{"formula": "In₂GaAlN₄", "sg": "Pm", "xc": "GGA-PBE", "hole conductivity effective mass (directional harmonic mean) [mₑ]": 0.262}
{"formula": "Al3PAs2", "sg": "Imm2", "xc": "PBEsol+SOC", "hole conductivity effective mass (directional harmonic mean) [mₑ]": 0.269}
{"formula": "Mg2HfZrO6", "sg": "P4/mmm", "xc": "mBJ", "remark": "doubtful", "hole conductivity effective mass (directional harmonic mean) [mₑ]": 1.820}
{"formula": "MgCdZn₂O₄", "sg": "Amm2", "xc": "vdW-DF-cx", "hole conductivity effective mass (directional harmonic mean) [mₑ]": 0.565}
{"formula": "MgZn₂Se₃", "sg": "P3m1", "xc": "GGA-PBEsol", "hole conductivity effective mass (directional harmonic mean) [mₑ]": 0.275}
{"formula": "W₃MoO₁₂", "sg": "I4mm", "case": "-3% biaxial strain parallel to (001), zero out-of-plane strain", "xc": "PW91", "remark": "doubtful: the gap is so narrow that the bands may be inverted", "hole conductivity effective mass (directional harmonic mean) [mₑ]": 1.523}
{"formula": "GaAlN2", "sg": "P3m1", "xc": "GGA-PBE", "hole conductivity effective mass (directional harmonic mean) [mₑ]": 0.611}
{"formula": "In2Ge2O7", "sg": "Fd-3m", "case": "+3.6% biaxial strain in the (001) plane, other dimensions held", "xc": "GGA-PBEsol", "remark": "doubtful", "hole conductivity effective mass (directional harmonic mean) [mₑ]": 1.713}
{"formula": "MgCd₂Te₃", "sg": "P3m1", "case": "uniaxial strain ε = +2.4% along [11-20]", "xc": "WC", "hole conductivity effective mass (directional harmonic mean) [mₑ]": 0.231}
{"formula": "Ga5AlP3As3", "sg": "Pmm2", "case": "-2% uniaxial strain along [001]", "xc": "GGA-PBEsol", "hole conductivity effective mass (directional harmonic mean) [mₑ]": 0.171, "strain energy per atom [meV per atom]": 2.389, "uniaxial stress (tension positive) [GPa]": -1.662}
{"formula": "AgHgAsS3", "sg": "Cc", "case": "+0.5% biaxial strain in the (001) plane", "xc": "mBJ", "hole conductivity effective mass (directional harmonic mean) [mₑ]": 1.356}
{"formula": "SrPbZr₂O₆", "sg": "Pmm2", "xc": "DFT-LDA", "remark": "doubtful", "hole conductivity effective mass (directional harmonic mean) [mₑ]": 1.874}